| crystal | symmetry | system | functional | remark | result |
|---|---|---|---|---|---|
| acetylacetonate complex Rh(acac)(CO)$_{2}$* splitting into Rh(acac)(CO)* and CO* on Rh(111) precovered to 11.4 Al per nm² | - | 1.57 nm² cell, acac: acetylacetonate | rev-vdW-DF2 | the layer has a lower arrangement that the search missed; the surface itself rearranges; the search may have missed a lower arrangement of the layer | stretched Rh-C bond length in the TS geometry (bond breaking) 2.60 Å; ν‡ (magnitude of the imaginary frequency, fixed slab) 106 1/cm; net Bader charge on the adsorbate in the activated complex -4.12 e; zero-point energy correction to the forward activation energy -0.03 eV |
| 2L CdBr$_{2}$ with parallel AbC BcA stacking | - | sites lettered from the bottom, anions in capitals | optB86b-vdW | not checked against measurements; sensitive to the choice of valence shells | total energy relative to the AbC AbC-stacked bilayer 2.08 meV per unit cell; interlayer gap Δz between the interfacial atomic planes 3.174 Å |
| single Co adatom on the Cu(111) surface whose outermost layer is one-quarter Sb | - | - | r2SCAN+rVV10 | the added element's arrangement is assumed | adatom–Cu bond length (shortest) at the lowest-barrier diffusion transition state 2.26 Å; perpendicular height at the transition state for the most favourable hop, referenced to the clean surface's highest atom 1.25 Å; Bader partial charge at the lowest-barrier hop's transition state 0.30 e; adatom local spin magnetic moment, magnitude, by Hirshfeld analysis at the saddle of the minimum-barrier hop 2.06 μ_B |
| monoclinic HfO$_{2}$(001) hydroxylated to 7.6 bridged OH groups/nm² | - | Hf atom (bonded to 4 N, and to 2 O of the surface) of intact adsorbed Hf(NMe2)4, coverage 0.95 per nm² | r2SCAN ΔSCF on r2SCAN+rVV10 geometries | not checked against measurements; at best metastable, as a reacted form is lower; less sure for a transition metal in a compound | change in hafnium 4f7/2 binding energy from Hf bound to 4 N in tetrakis(dimethylamino)hafnium gas 0.64 eV; initial-state effect on the Hf 4f7/2 BE shift, referenced to Hf with 4 N neighbours in gas-phase tetrakis(dimethylamido)hafnium 1.58 eV; screening contribution to the Hf 4f7/2 binding-energy shift relative to gas-phase tetrakis(dimethylamido)hafnium (Hf bonded to 4 N) -0.94 eV |
| AlN | - | C$_{\mathrm{N}}$-O$_{\mathrm{N}}$ complex, charge 0, Cs symmetry, atom: the defect's O, with 4 Al as neighbours | r2SCAN meta-GGA | - | on-site force constant along the stiffest axis (all other atoms fixed) 13.9 eV/Å²; self-force constant along the middle principal axis with the rest of the lattice frozen 13.6 eV/Å²; minimum principal value of the onsite force-constant tensor Φ$_{ii}$ (all other atoms clamped) 11.1 eV/Å² |
| α-Al$_{2}$O$_{3}$ | R$\bar{3}$c, #167 | Hf$_{\mathrm{Al}}$-Zr$_{\mathrm{Al}}$ complex, charge -1, spin 1/2, about C1 symmetry, nucleus: Al with 6 O at 1.74 to 2.06 Å, 3.33 Å from the atom with the most spin, mean of 2 alike | PBEsol on HSE06 geometries | the isotropic part lacks core polarization | isotropic hyperfine parameter a for ²⁷Al 21.1 MHz; b(²⁷Al) = (A$_{∥}$ − A$_{iso}$)/2 1.10 MHz |
| bare Ir(111) | - | ordered monolayer of C6H6O (R-OH → RO* + ½ H2, R = phenyl), 3.93 molecules per nm², 2 per cell | rev-vdW-DF2 | this kind of calculation missed its lab check; a ring has leant over, and binds through its carbons | monolayer thickness (top atom of the uncoated surface to top atom of the molecules, excluding H) 3.9 Å |
| bilayer of WSiGeN4 (N-Si-N-W-N-Ge-N from the bottom) on WSi2N4 in AbBcBbA AcCbCcA stacking | - | sites lettered from the bottom, anions in capitals, strained to a common lattice | r2SCAN+rVV10 | not checked against measurements | relative energy with respect to AbBcBbA BaAcAaB stacking 86.90 meV per unit cell; interlayer gap Δz between the interfacial atomic planes 3.484 Å; out-of-plane potential difference (top minus bottom, in vacuum) -553.9 mV |
| surface step SiH$_{3}$CH$_{3}$* → CH$_{3}$* + SiH$_{3}$* on Si-terminated tetragonal MoSi$_{2}$(112) with a preadsorbed N(CH$_{3}$)$_{2}$ coverage of 4.0 nm⁻² | - | 1.24 nm² cell | rev-vdW-DF2 | the barrier may be too low, as DFT didn't follow the whole path | stretched C-Si bond length in the TS geometry (bond breaking) 2.65 Å; ν‡ (magnitude of the imaginary frequency, fixed slab) 405 1/cm; net Bader charge on the adsorbate in the activated complex -0.37 e; zero-point energy correction to the forward activation energy -0.11 eV |
| amorphous gallium zinc oxide with an atomic Ga:Zn ratio of 1:2 | - | O atom (bonded to 4 Zn; 3.02 Å from the defect) at interstitial H (charge -1; as H on metal; nearest metals Ga at 1.6 Å, Zn at 1.7 Å, Zn at 2.8 Å, Ga at 3.1 Å and Zn at 3.4 Å) | r2SCAN meta-GGA | such values missed their lab check; a learned potential made the glass; usually not the lowest form at this charge; includes a lasting rearrangement of the glass; the sign means little, as η is near 1 | ¹⁷O quadrupolar coupling constant C_Q -1.90 MHz; quadrupolar asymmetry 0.97 |
| SiO$_{2}$(101) surface in the α-cristobalite phase with a silanol number of 4.9 OH/nm² (single silanols) | - | etch step (*O)SiF(CH3)2 + HF(g) + H2O(g) → *OH + H2O(g) + SiF2(CH3)2(g) (HF breaking the last Si-O back bond, with H2O as the proton's relay), 1.63 nm² cell | HSE06-D3(BJ)//r2SCAN+rVV10 | r2SCAN+rVV10 missed its lab check on barriers | activation energy from the adsorbed state 0.98 eV; transition-state energy relative to the separated reactants -0.34 eV; E(TS) − E(adsorbed products) 0.84 eV; ΔE$_{overall}$ (maximum of later-state minus earlier-state energy, incl. desorption) 1.40 eV |
| a-In–Ga–Zn–O with cation ratio In:Ga:Zn = 2:1:1 | - | In atom (bonded to 7 O; 3.19 Å from the defect) at interstitial H (charge -1; as H on metal; nearest metals In at 1.8 Å, In at 2.1 Å, In at 2.8 Å, Ga at 3.1 Å and In at 3.2 Å) | LAK on r2SCAN geometries | such values missed their lab check, which had only other elements; a learned potential made the glass; usually not the lowest form at this charge | ¹¹⁵In NMR quadrupolar coupling parameter C_Q -257 MHz |
| Ni/Si-terminated NiSi(010) with one Si atom 5.0 Å below the surface replaced by Pd | - | axes b < a < c | r2SCAN+rVV10 on rescaled rev-vdW-DF2 geometries | the same calculation in rev-vdW-DF2 missed its lab check on pure metals | formation energy of substitutional Pd on the Si site (referenced to the elemental solids) 1.57 eV |
| GaN | - | Sc$_{\mathrm{Ga}}$-V$_{\mathrm{N}}$ complex, charge -1, spin 1, about Cs symmetry, nucleus: Ga with 3 N at 1.99 to 2.01 Å, 2.89 Å from the atom with the most spin, mean of 2 alike | PBEsol on HSE06 geometries | the ground state is unsure; the isotropic part lacks core polarization | ⁶⁹Ga isotropic hyperfine coupling 685 MHz; Ga-69 dipolar hyperfine constant A$_{dip}$ (A∥ = A$_{iso}$ + 2A_dip) 21.0 MHz |
| gaseous SbCl2(OEt) | - | name: dichloro(ethoxo)antimony | G0W0@ωB97X-D3(BJ)//ωB97X-D3(BJ) | not checked against measurements | binding energy of the occupied level numbered 2 from the HOMO, degenerate sets counted once 11.0 eV; binding energy of the occupied level numbered 3 from the HOMO, degenerate sets counted once 11.5 eV; binding energy of the occupied level numbered 4 from the HOMO, degenerate sets counted once 11.5 eV; binding energy of the occupied level numbered 5 from the HOMO, degenerate sets counted once 11.8 eV; binding energy of the occupied level numbered 6 from the HOMO, degenerate sets counted once 12.3 eV; binding energy of the occupied level numbered 7 from the HOMO, degenerate sets counted once 12.6 eV |
| a-In–Ga–Zn–O with cation ratio In:Ga:Zn = 1:3:6 | - | O atom (bonded to 1 Ga and 3 Zn; 3.70 Å from the defect) at an O vacancy (charge 0; the missing O was bonded to 1 Ga and 3 Zn; nearest metals Zn at 1.5 Å, Ga at 2.2 Å, Zn at 2.4 Å, Zn at 2.6 Å and Ga at 3.1 Å) | HSE06 on r2SCAN geometries | such values missed their lab check; a learned potential made the glass; it may ionize in a larger cell | ¹⁷O quadrupolar coupling constant C_Q 3.10 MHz |
| diamond-cubic Ge | Fd-3m | interstitial vanadium (V, which isn't a vacancy), at the measured lattice, charge +1, spin 2, about Td symmetry | HSE06 hybrid DFT | a mean over unlike nuclei or directions | integrated spin density summed over all Ge sites 0.91 electrons; integrated spin density summed over all V sites 3.09 electrons |
| gaseous W(CO)3(PMe3) | - | name: tricarbonyl(trimethylphosphine)tungsten | ωB97M-V//ωB97X-D3(BJ) | not checked against measurements | electron affinity (adiabatic) 1.22 eV |
| ordered Hf$_{0.5}$Zr$_{0.5}$O$_{2}$ | Pc, #7 | C$_{\mathrm{O}}$-W$_{\mathrm{Hf}}$ complex, polar orthorhombic phase, Hf and Zr in alternate (001) planes, charge -2, on the O site with 2 Hf at 2.13 to 2.25 Å and 2 Zr at 2.13 to 2.26 Å, atom: C with 1 W at 1.87 Å, 2 Zr at 2.19 to 2.26 Å and 1 Hf at 2.25 Å, part of the defect | PBEsol ΔSCF on r2SCAN geometries | such values missed their lab check | C 1s core-level shift with respect to C_O in the -2 charge state 1.05 eV |
| Si | Fd$\bar{3}$m, #227 | perfect 60° dislocation with an interstitial F at its core,, Burgers vector 1/2⟨110⟩, line along ⟨110⟩, glide plane (111), core structure: glide set, with a 5/7 ring and its core atoms paired along the line, one defect per 15.4 Å of line | r2SCAN meta-GGA | not checked against measurements | bulk defect level (+1/-1) above E$_{v}$ 0.56 eV |
| inward diffusion of B at the ferromagnetic Ni(111) surface | - | 2.1 B atoms/nm², from its most stable site on the surface to that up to 2.15 Å deep | rev-vdW-DF2 + harmonic transition-state theory | not checked against measurements | common logarithm of the first-order rate constant (s⁻¹) at 200 °C 3.2; common logarithm of the first-order rate constant (s⁻¹) at 300 °C 4.9; common logarithm of the first-order rate constant (s⁻¹) at 400 °C 6.1 |
| cleavage of Al(C$_{2}$H$_{5}$)Cl* into Al(C$_{2}$H$_{5}$)* + Cl* on a D0₂₃ ZrAl$_{3}$(110) slab terminated by Al | - | - | rev-vdW-DF2 | - | stretched Al-Cl bond length in the TS geometry (bond breaking) 3.21 Å; ν‡ (magnitude of the imaginary frequency, fixed slab) 52 1/cm; net Bader charge on the adsorbate in the activated complex -0.81 e; zero-point energy correction to the forward activation energy -0.01 eV |
| F-for-O substitution in amorphous In-Ga oxide with 1 In to every 5 Ga | - | at an O site originally bonded to Ga at 1.80 Å, Ga at 1.85 Å, Ga at 1.95 Å | HISS | a learned potential made the glass; not checked against measurements; one site in one model | Fermi level, counted upwards from the conduction band minimum, at which the ion takes two electrons and parts into a neutral O vacancy and a distant ion (charge +1) -0.38 eV |
| amorphous In-Ga-Zn oxide (In:Ga:Zn = 2:1:3) | - | O atom (bonded to 2 In and 2 Zn; 3.48 Å from the defect) at interstitial H (charge -1; as a hydroxyl; nearest metals Zn at 2.4 Å, Zn at 2.5 Å, Ga at 2.5 Å, In at 2.8 Å and Ga at 3.0 Å) | r2SCAN meta-GGA | such values missed their lab check; a learned potential made the glass; metals trap two of the electrons, and in HSE06 such forms are almost never as stable as charge +1; includes a lasting rearrangement of the glass | ¹⁷O quadrupolar coupling constant C_Q -3.87 MHz; quadrupolar asymmetry 0.08 |
| amorphous indium gallium oxide with an atomic In:Ga ratio of 1:1 | - | In atom (bonded to 5 O; 3.53 Å from the defect) at interstitial H (charge -1; as H on metal; nearest metals Ga at 1.5 Å, In at 2.0 Å, In at 2.8 Å, Ga at 3.1 Å and In at 3.5 Å) | LAK on r2SCAN geometries | such values missed their lab check, which had only other elements; a learned potential made the glass; usually not the lowest form at this charge | ¹¹⁵In NMR quadrupolar coupling parameter C_Q 307 MHz |
| monoclinic Ga$_{2}$O$_{3}$ | - | Zr$_{\mathrm{Ga}}$-O$_{\mathrm{i}}$ complex, charge 0, spin 1/2, on the Ga site with 6 O at a mean 2.00 Å, about C1 symmetry, nucleus: O with 2 Ga at 1.86 to 1.92 Å, 1 O at 2.05 Å and 1 Zr at 2.06 Å, 2.05 Å from the atom with the most spin | HSE06 hybrid DFT | this charge is never the stable one | ¹⁷O A-tensor eigenvalue of smallest magnitude -4.83 MHz; ¹⁷O HFC principal value A$_{ii}$ (second largest in magnitude) -5.38 MHz; ¹⁷O principal hyperfine coupling constant (largest in magnitude) -144 MHz; A$_{iso}$^core(¹⁷O) 39.6 MHz |
| reaction of SiH(GeH$_{3}$)$_{2}$–OH (model compound for SiGe) with HF and the H$_{3}$O⁺ ion that cleaves the Si–O linkage in water | - | 3 further explicit waters, etchant at 1 mol/L, its parts already together, associative path | r2SCAN-D4/SMD//B3LYP-D4 | this method missed its lab check | ΔG(separated reactants → reactant complex) at 25 °C 18.6 kJ mol⁻¹; Gibbs energy change at 25 °C on going from the separated reactants to transition state 1 (Si-F formation accompanied by 3 H transfers) 48.3 kJ mol⁻¹; free energy ΔG of the reaction intermediate referenced to infinitely separated reactants (adduct, 25 °C) 22.9 kJ mol⁻¹; product-complex free energy at 25 °C, referenced to the free reactants 10.5 kJ mol⁻¹ |
| monoclinic ZrO$_{2}$ | P2$_{1}$/c, #14 | Cl$_{\mathrm{O}}$-O$_{\mathrm{i}}$ complex, charge +1, at a 3-fold site of O, C1 symmetry, local vibrational mode: the only one, mainly a stretch of O-O | r2SCAN meta-GGA | its lab check passed, but had no case like this | harmonic wavenumber 894 1/cm; harmonic LVM frequency with the defect's ¹⁶O replaced by ¹⁸O 869 1/cm; localized-mode frequency in the harmonic approximation with an O at 1.48 Å from the defect's O labeled as ¹⁸O rather than ¹⁶O 869 1/cm |
| amorphous InGaZnO$_{4}$ with a surface OH density of 6.9 nm⁻² | - | loss peak (mostly the O-H stretch of OH bonded to Ga) in the infrared difference spectrum (after less before, reacting groups only, field normal to the surface, 20 cm-1 line width) of the step O-SnMe3* + H2O → O-SnMe2(OH)* + CH4 (earlier: SnMe4 binds at O-H and loses Me as CH4), 1.2 nm² cell | r2SCAN+rVV10 | not checked against measurements; one small patch, and a learned potential made the glass; the product may have lower forms | IR intensity loss per cell (equivalent single line of the same peak height) 5.6 km/mol |
| CuCl$_{2}$ (001) | - | reaction Cu* + 2 Cl* + H(Me2amd)(g) → Cu vacancy + CuCl(Me2amd)(g) + HCl(g) (Me2amd = N,N'-dimethylacetamidinate) at a top Cu atom (originally bonded to 4 Cl), 1.67 nm² cell | r2SCAN+rVV10 | this method missed its lab check on which materials etch; a lower magnetic state may exist | overall reaction energy, normalized per atom removed 3.49 eV |
| clean TiN(100) after substituting O for N at 5.6 nm⁻² | - | recoil ejection of Ti from the surface, kick along the outward normal to the Ti atom, which has 3 Ti-N and 2 Ti-O bonds to the surface and lies 0.27 Å below the highest atom, 0.71 nm² cell at 0 K | r2SCAN molecular dynamics | not checked against measurements; the free atom's calculated spin isn't the real one's; from the kinematics of one elastic head-on hit from behind, so not a sputtering threshold | He ion energy required to give the threshold recoil in a head-on elastic collision 26.8 eV; Ne ion energy required to give the threshold recoil in a head-on elastic collision 9.15 eV; Ar ion energy required to give the threshold recoil in a head-on elastic collision 7.70 eV; Kr ion energy required to give the threshold recoil in a head-on elastic collision 8.25 eV; Xe ion energy required to give the threshold recoil in a head-on elastic collision 9.75 eV; threshold electron energy for knock-on ejection 146 keV |
| R3m-structured InGaZnO$_{4}$ with 7.7×10²⁰ W atoms per cubic centimeter in place of 6.25% of its Zn atoms | - | crystal with Ga and Zn in separate layers, periodic array of neutral dopants, at the undoped r2SCAN lattice, site symmetry 3m, no spin-orbit coupling | r2SCAN meta-GGA | not checked against measurements | mean energy of the 2nd-lowest spin-majority W d-like level in the CB above the VB edge 4.45 eV; lower edge of the second-lowest majority-spin W d resonance in the conduction band relative to the valence band maximum 4.38 eV; top of the second-lowest spin-majority W d sub-band lying in the conduction band relative to the valence band maximum 4.48 eV; occupied fraction of the second-lowest majority-spin W d-like level in the CB 0.0 %; W site projection of the second-lowest spin-majority W d-derived conduction-band state 57 % |